{"formula": "Zn solute at the Σ19(331)[1-10] STGB in fcc Cu", "case": "Cu-site substitution, solute areal density 0.9 nm⁻²", "xc": "r2SCAN + Landauer transport", "remark": "this method missed its lab check on pure metals' clean boundaries; may not be converged", "change in specific resistance relative to the clean grain boundary [fΩ m²]": 0, "specific resistance [fΩ m²]": 0.255, "mean electron reflectivity [%]": 22.8, "Landauer conductance per unit area [×10¹⁵ S/m²]": 0.8932}
{"formula": "fcc Ir Σ7(321)[-111] symmetric tilt GB with W solute", "case": "Ir-site substitution, solute areal density 1.21 nm⁻²", "xc": "LAK + Landauer transport", "remark": "the same calculation in r2SCAN missed its lab check on pure metals' clean boundaries; the solute hardly binds there; the solute's site lies off the boundary plane; may not be converged", "change in specific resistance relative to the clean grain boundary [fΩ m²]": 0.076, "specific resistance [fΩ m²]": 0.892, "mean electron reflectivity [%]": 63.8, "Landauer conductance per unit area [×10¹⁵ S/m²]": 0.7145}
{"formula": "bcc W Σ3 (112)[1-10] coherent twin boundary with B at the boundary", "case": "interstitial solute, N/A = 8.13 nm⁻²", "xc": "PBEsol + Landauer transport", "remark": "the same calculation in r2SCAN missed its lab check on pure metals' clean boundaries; may not be converged", "change in specific resistance relative to the clean grain boundary [fΩ m²]": 0.281, "specific resistance [fΩ m²]": 1.24, "mean electron reflectivity [%]": 53.4, "Landauer conductance per unit area [×10¹⁵ S/m²]": 0.4292}